First-principles data

HSE06 + SOC gives mobile electrons in Bi$_2$Te$_2$O$_7$ (space group C2/m, monoclinic) a Seebeck coefficient at 900 K (doping 1e+18 per cm³) of -754 μV/K, a Seebeck coefficient at 900 K (doping 1e+19 per cm³) of -556 μV/K, a Seebeck coefficient at 900 K (doping 1e+20 per cm³) of -359 μV/K and a Seebeck coefficient at 900 K (doping 1e+21 per cm³) of -170 μV/K.
r2SCAN+U predicts that Mg$_2$MnNb$_2$O$_8$ (space group C2/c, monoclinic) has a mean on site force constant (Mg) of 179 N/m, a mean on site force constant (Mn) of 128 N/m, a mean on site force constant (Nb) of 548 N/m and a mean on site force constant (O) of 219 N/m.